Simulation summary

According to DFT-r2SCAN, the (021) surface plane of CuGaSSe2Zn (C222) has a surface energy per unit area of 0.48 J/m2.
At the r²SCAN+U level, rutile-type vanadium(II) fluoride shows a magnetic moment per atom of 0.00 μB/atom.
According to DFT-r2SCAN, SrAlO2F (Pna21) has a calculated direct band gap of 4.60 eV.
According to r²SCAN+U, LiNiRhO4 (Imma) has a modulus of rigidity (G) of 53 GPa and a Young's modulus of 138 GPa.